polar o-phase (Pca21) HfO<sub>2</sub> (101) film with 8 layers of metal ions and vacuum on both sides, polar axis c, with 3 H2O taken up on each face and 1 × (H⁺ taken off on the positive face and H⁺ added on the negative face) per 36 Å² cell | r2SCAN+rVV10 (remark: not checked against measurements) | mean bond length in cation layer 1 (counted from the polarization's positive face) 2.091 Å | mean bond length in cation layer 2 (counted from the polarization's positive face) 2.153 Å | mean bond length in cation layer 3 (counted from the polarization's positive face) 2.129 Å | mean bond length in cation layer 4 (counted from the polarization's positive face) 2.130 Å | mean bond length in cation layer 5 (counted from the polarization's positive face) 2.132 Å | mean bond length in cation layer 6 (counted from the polarization's positive face) 2.131 Å